Q: What does PET-MAD-S 1.6 (machine-learned potential) give for VTiB$_2$ in Pmc2$_1$ (m/n superlattice, m = 2, n = 2)?
A: The shear modulus (Hill average) is 178.6 GPa, the Young's modulus (Hill average) is 410.8 GPa, the highest zone-centre vibration of the computed cell is 741.2 cm⁻¹, the Poisson's ratio (Hill average) is 0.150, the longitudinal speed of sound in a polycrystal is 9.225 km/s and the transverse speed of sound in a polycrystal is 5.919 km/s.

Q: What does r²SCAN give for NiCuNb in Imma (m/n superlattice, m = 1, n = 1)?
A: The volume is 13 Å³ per atom.

Task: estimate the rSCAN result for ZnY$_3$N in Pm-3m (remark: doubtful: it includes the strain energy of another functional's geometry).
Answer: formation energy -1.0 eV per atom

Task: estimate the r²SCAN result for BiSc$_3$SeS in Pmmn (m/n superlattice, m = 2, n = 2).
Answer: formation energy -1.5 eV per atom

Q: What does HSE give for AgCuBa$_2$Sb$_2$ in P-3m1 (m/n superlattice, m = 2, n = 2)?
A: The volume is 31 Å³ per atom.

Task: estimate the HSE result for SnGeO$_4$ in I-4m2.
Answer: lattice constant a 3.850 Å, lattice constant c 9.658 Å, density 5.923 g/cm³, mean distance to the nearest neighbour 1.913 Å and mean distance from Ge to its 6 nearest neighbours 1.921 Å

Task: estimate the PBE0 result for Bi$_2$Pt$_2$Rb$_3$CsSb$_2$ in Amm2 (m/n superlattice, m = 1, n = 1).
Answer: calculated band gap 1.7 eV

Task: estimate the GGA-PBEsol result for Cu2AlGaO4 in P-6m2 (2 + 2 superlattice).
Answer: mean electronic relative permittivity 5.883 and long-wavelength refractive index (mean over directions) 2.426

Q: What does PET-OMat-S (machine-learned potential) give for CoPtNiSi3 in R3m?
A: The formation energy is -0.4 eV per atom.

Task: estimate the SCAN result for Mo$_2$AsP in Pmm2 (m/n superlattice, m = 1, n = 1).
Answer: calculated band gap 0.0 eV

Task: estimate the HSE result for InPdPtY in P6$_3$mc.
Answer: density of states within about 0.4 eV of the Fermi level 0.458 states/eV per atom

Task: estimate the N12 result for Y$_5$C in R-3m.
Answer: density of states within about 0.4 eV of the Fermi level 1.290 states/eV per atom

Q: What does GGA-PBEsol give for GaInCu$_2$Ag$_2$Sc$_2$ in P-4m2 (m/n superlattice, m = 1, n = 1)?
A: The volume is 16 Å³ per atom.

Q: What does vdW-DF-C09 give for SnInCu$_6$ in P4/nmm (m/n superlattice, m = 2, n = 2)?
A: The formation energy is 0.1 eV per atom.

Task: estimate the PET-OMat-S (machine-learned potential) result for Rh$_2$IrCoMo$_2$Ta$_2$ in Pmmm (m/n superlattice, m = 1, n = 1).
Answer: formation energy -0.3 eV per atom

Task: estimate the vdW-DF-cx result for Y$_4$O in C2/c.
Answer: calculated band gap 0.0 eV